Compound; Symmetry; Case; measured; Theory; Remark; Result
Ti2V2Si3Hf; Pm; -; -; r2SCAN; -; density of states within about 0.2 eV of the Fermi level 0.697 states/eV per atom
PtMn; P4/mmm; -; ordered moment 4.3 μB (tetragonal, for Mn, 290 K); PBEsol; not the ground state; "density of states within about 0.2 eV of the Fermi level 0.385 states/eV per atom; mean Fermi velocity 6.064 10⁵ m/s; spin polarisation near the Fermi level -5.27 %; largest spin moment on one atom 4.146 μB"
intermetallic BaGa₂Al₂; Imm2, orthorhombic; -; -; r2SCAN+D3(BJ); -; density of states within about 0.2 eV of the Fermi level 0.213 states/eV per atom
intermetallic Au₂Cu₂InSn; I4mm, tetragonal; +3.38% shear strain between [110] and [001]; -; PBE; -; "density of states within about 0.2 eV of the Fermi level 0.308 states/eV per atom; energy relative to the unstrained cell 2.216 meV/atom; shear stress 1.055 GPa"
B2 ScAg; Pm-3m; -; -; PBEsol; -; "density of states within about 0.2 eV of the Fermi level 0.839 states/eV per atom; mean Fermi velocity 4.452 10⁵ m/s; shear modulus (Hill average) 32.27 GPa; Young's modulus (Hill average) 86.73 GPa; elastic constant C11 115.6 GPa; elastic constant C12 80.96 GPa"
cubic CaVO3; Pm-3m; at 2.5 GPa; -; PBEsol; -; "density of states within about 0.2 eV of the Fermi level 0.292 states/eV per atom; spin polarisation near the Fermi level 10.79 %; largest spin moment on one atom 0.207 μB"
intermetallic SrGa₂; P6/mmm, hexagonal; -; -; revPBE; -; "density of states within about 0.2 eV of the Fermi level 0.451 states/eV per atom; mean Fermi velocity 5.311 10⁵ m/s"
barium tantalum iridium oxide (Ba₂TaIrO₆); P4/mmm, tetragonal; +1.5% biaxial strain in the (001) plane; -; r2SCAN; -; "density of states within about 0.2 eV of the Fermi level 0.155 states/eV per atom; energy relative to the unstrained cell 7.193 meV/atom; mean in-plane stress, positive in tension 5.788 GPa"
ZrMoSe₃Te; P3m1, trigonal; -2.4% biaxial strain in the (0001) plane; -; LDA; -; density of states within about 0.2 eV of the Fermi level 0.549 states/eV per atom
W2CSi; R-3m; -; -; PBE; -; "density of states within about 0.2 eV of the Fermi level 0.557 states/eV per atom; mean Fermi velocity 4.988 10⁵ m/s"
Si₇C; P4̄3m, cubic; +1.6% biaxial strain in the (111) plane, other dimensions held; -; PW91; -; density of states within about 0.2 eV of the Fermi level 0.048 states/eV per atom
Pt₄GeSn; P6̄m2, hexagonal; -; -; PBEsol; -; density of states within about 0.2 eV of the Fermi level 0.529 states/eV per atom
δ-WN; -; -; -; PBE; doubtful: the k-mesh, or the interpolation on it, may be too coarse; density of states within about 0.2 eV of the Fermi level 0.520 states/eV per atom
strontium titanium niobium oxide (Sr₂TiNbO₆); P4/mmm, tetragonal; +1.5% shear strain between [110] and [001]; -; r2SCAN; -; "density of states within about 0.2 eV of the Fermi level 0.197 states/eV per atom; energy relative to the unstrained cell 0.820 meV/atom; shear stress 1.390 GPa"
cadmium iron oxide (CdFeO₂); P4/mmm, tetragonal; at 4.5 GPa; -; PBEsol; -; "density of states within about 0.2 eV of the Fermi level 0.505 states/eV per atom; mean Fermi velocity 3.628 10⁵ m/s; spin polarisation near the Fermi level -61.98 %; largest spin moment on one atom 2.819 μB"
intermetallic Pd₂Co₃; R3̄m, rhombohedral; -; -; PBE; -; "density of states within about 0.2 eV of the Fermi level 1.037 states/eV per atom; spin polarisation near the Fermi level -70.82 %; largest spin moment on one atom 1.937 μB"